DFT results

formula; space group; theory; result
Sn₂Ag₄Te₅; R3̄m, #166; r2SCAN+rVV10; "interband ε2 (3 eV) 15; interband ε2 (5 eV) 5.7"
LaCu9Si4; I4/mcm; DFT (r2SCAN); "interband ε2 (0.5 eV) 50; interband ε2 (0.75 eV) 48; interband ε2 (1 eV) 36; interband ε2 (1.25 eV) 30; interband ε2 (1.5 eV) 28; interband ε2 (2 eV) 29"
AlV₃Ta₂; R3̄m, #166; DFT (r2SCAN); "interband ε2 (3 eV) 18; interband ε2 (5 eV) 12"
BiY₄PTe₂; P2/m, #10; r2SCAN+rVV10; "interband ε2 (0.5 eV) 14; interband ε2 (0.75 eV) 5.9; interband ε2 (1 eV) 5.1; interband ε2 (1.25 eV) 5.7; interband ε2 (1.5 eV) 5.8; interband ε2 (2 eV) 6.2"
Sr2Pd4GaSb3; P-4m2; DFT (r2SCAN); "interband ε2 (3 eV) 5.0; interband ε2 (5 eV) 6.9"
NbNi2B2; Cmc21; DFT (r2SCAN); "interband ε2 (3 eV) 14; interband ε2 (5 eV) 11"
Al₃Au₃Sr; Pmmn, #59; DFT (r2SCAN); "interband ε2 (0.5 eV) 75; interband ε2 (0.75 eV) 68; interband ε2 (1 eV) 55; interband ε2 (1.25 eV) 36; interband ε2 (1.5 eV) 23; interband ε2 (2 eV) 11"
Pd₃Mg₉Sr; C2/m, #12; DFT (r2SCAN); "interband ε2 (0.5 eV) 137; interband ε2 (0.75 eV) 68; interband ε2 (1 eV) 37; interband ε2 (1.25 eV) 23; interband ε2 (1.5 eV) 14; interband ε2 (2 eV) 7.7"
Ba2Pt4Ge3Sb; P-4m2; DFT (r2SCAN); "interband ε2 (3 eV) 7.6; interband ε2 (5 eV) 7.7"
ordered SrCu₂As₁.₅P₀.₅; P4̄m2, #115; DFT (r2SCAN); "interband ε2 (3 eV) 11; interband ε2 (5 eV) 8.3"
CaNi3Ge2; P6/mmm; DFT (r2SCAN); "interband ε2 (3 eV) 7.7; interband ε2 (5 eV) 7.3"
Pt₈La₃Ge₃; C2/m, #12; DFT (r2SCAN); "interband ε2 (0.5 eV) 71; interband ε2 (0.75 eV) 41; interband ε2 (1 eV) 37; interband ε2 (1.25 eV) 31; interband ε2 (1.5 eV) 24; interband ε2 (2 eV) 17"
WNbTa₆; Cmmm, #65; DFT (r2SCAN); "interband ε2 (0.5 eV) 38; interband ε2 (0.75 eV) 13; interband ε2 (1 eV) 7.9; interband ε2 (1.25 eV) 7.1; interband ε2 (1.5 eV) 7.8; interband ε2 (2 eV) 9.8"
AlCuLaSi₂; I4̄m2, #119; DFT (r2SCAN); "interband ε2 (0.5 eV) 33; interband ε2 (0.75 eV) 34; interband ε2 (1 eV) 34; interband ε2 (1.25 eV) 28; interband ε2 (1.5 eV) 26; interband ε2 (2 eV) 18"
Hf₄NSe₅; C2/m, #12; DFT (r2SCAN); "interband ε2 (3 eV) 8.7; interband ε2 (5 eV) 7.4"
Mg2Ni3Sn; P63/mmc; DFT (r2SCAN); "interband ε2 (3 eV) 12; interband ε2 (5 eV) 6.3"
NbTiHf₂O; P4/mmm, #123; DFT (r2SCAN); "interband ε2 (3 eV) 13; interband ε2 (5 eV) 9.7"
La₂Sb; I4/mmm, #139; r2SCAN+rVV10; "interband ε2 (3 eV) 10; interband ε2 (5 eV) 8.6"
InZnCuSc; F4̄3m, #216; DFT (r2SCAN); "interband ε2 (0.5 eV) 4.9; interband ε2 (0.75 eV) 7.1; interband ε2 (1 eV) 8.9; interband ε2 (1.25 eV) 11; interband ε2 (1.5 eV) 15; interband ε2 (2 eV) 31"
AuAgSrBa; F4̄3m, #216; DFT (r2SCAN); "interband ε2 (0.5 eV) 79; interband ε2 (0.75 eV) 17; interband ε2 (1 eV) 8.8; interband ε2 (1.25 eV) 6.5; interband ε2 (1.5 eV) 5.5; interband ε2 (2 eV) 4.9"
In₂Sr₄Ba; R3̄m, #166; DFT (r2SCAN); "interband ε2 (3 eV) 7.3; interband ε2 (5 eV) 2.6"
Pd₂RhMg₆; P3̄m1, #164; DFT (r2SCAN); "interband ε2 (3 eV) 8.4; interband ε2 (5 eV) 4.0"
Ti4Ga5Sn; P4/m; DFT (r2SCAN); "interband ε2 (0.5 eV) 83; interband ε2 (0.75 eV) 38; interband ε2 (1 eV) 27; interband ε2 (1.25 eV) 29; interband ε2 (1.5 eV) 25; interband ε2 (2 eV) 18"
Ru₆La₂CaP₆; Immm, #71; DFT (r2SCAN); "interband ε2 (3 eV) 12; interband ε2 (5 eV) 10"